Computed values

Formula	Symmetry	Case	Functional	Remark	Result
ordered Sc0.125Al0.875N	Cm, no. 8	titanium in an interstitial position, ordered phase of the alloy	r2SCAN with HSE06 band edges	a lower state may be missing; less sure for a partly filled d or f shell; an unsure finite-size correction; the host's gap may be too narrow	transition level above valence band (+4/+3) 1.44 eV; transition level below conduction band (+4/+3) 3.91 eV; transition level above valence band (+3/+2) 2.42 eV; transition level below conduction band (+3/+2) 2.92 eV
HfSiO4	I41/amd, no. 141	phosphorus-vacancy pair (P_Si–V_Si), most stable geometry for each charge state	DD-r2SCAN	the supercell may bias an open shell's anisotropy; not checked against measurements	slope of the formation energy with tensile biaxial strain in the (001) plane (charge 0) -109 meV/%; slope of the formation energy with tensile strain under uniaxial stress along [100] (charge 0, minimum over orientations) -61 meV/%; slope of the formation energy with tensile strain under uniaxial stress along [100] (charge 0, maximum over orientations) -42 meV/%
Mg-doped m-HfO2 (P21/c), 6.25 cat% Mg, with 3.12% compensating O vacancies	-	epitaxially strained to the (111) plane of the polar phase at 0% biaxial strain, in its own lowest-energy orientation, single Hf30Mg2O62 SQS	r2SCAN meta-GGA	not checked against measurements; the monoclinic phase is strongly distorted	shortest edge of the pseudocubic cell 5.057 Å; middle edge of the pseudocubic cell 5.163 Å; longest edge of the pseudocubic cell 5.373 Å
ordered Hf0.5Zr0.5O2	P-1, no. 2	tungsten on the zirconium site, ordered phase of the alloy	r2SCAN meta-GGA	-	Bader charge of the W atom (defect charge +2) 3.15 e; Bader charge of the W atom (defect charge +1) 2.82 e; Bader charge of the W atom (defect charge 0) 2.46 e; Bader charge of the W atom (defect charge -1) 2.16 e
gas-phase dissociative ionization e⁻ + ZnEt(NCO) → ZnEt + NCO⁺ + 2 e⁻	-	-	r2SCAN-D4//ωB97X-D3(BJ)	not checked against measurements	thermochemical threshold energy at 0 K 16.13 eV
Rh self-diffusion along the Σ7 (321)[-111] symmetric tilt grain boundary in fcc Rh	-	-	RPBE	the same calculation in r2SCAN missed its lab check	migration barrier of the Rh vacancy (along [-111]) 0.49 eV; migration barrier of the Rh vacancy (along [1-45]) 0.76 eV; migration barrier of the Rh self-interstitial (along [-111]) 0.78 eV; migration barrier of the Rh self-interstitial (along [1-45]) 1.07 eV
ZnGaInO4	P2/m, no. 10	silicon-zinc pair (Si_Ga–Zn_Ga), Ga and Zn ordered in rows, charge +1, spin 1/2, about C1 symmetry, nucleus: O with 1 Ga at 1.94 Å and 2 Zn at 2.06 to 2.15 Å, with the most spin	HSE06 hybrid DFT	-	isotropic ¹⁷O hyperfine coupling a -52.8 MHz; axial ¹⁷O hyperfine coupling b (A∥ = a + 2b) -120 MHz; quadrupole coupling eQVzz/h of ¹⁷O -12.3 MHz; field-gradient asymmetry η 0.25; net spin on the atom (in its Voronoi cell) 0.791 electrons; net s spin on the atom (in its PAW sphere) 0.012 electrons
wurtzite ZnO	P63mc	Na on Zn's site next to interstitial H, charge 0	r2SCAN meta-GGA	-	Bader charge of O (one atom 0.6 Å from the defect's centre) -1.31 e; Bader charge of Zn (mean over 3 atoms 2.3 Å from the defect's centre) 1.26 e; Bader charge of O (mean over 3 atoms 3.2 Å from the defect's centre) -1.29 e; Bader charge of O (mean over 2 atoms 3.3 Å from the defect's centre) -1.27 e; Bader charge of O (mean over 2 atoms 3.4 Å from the defect's centre) -1.28 e; Bader charge of Zn (mean over 3 atoms 4.0 Å from the defect's centre) 1.27 e